{"formula": "H-passivated Si(001)-2×1", "case": "neutral Sb atom on Si's site, A_cell = 2.36 nm²", "xc": "r²SCAN+rVV10", "Hirshfeld charge of the Sb atom (in the second atomic layer) [e]": 0.12, "Hirshfeld charge of the Sb atom (in the top atomic layer, without that site's H) [e]": 0.06}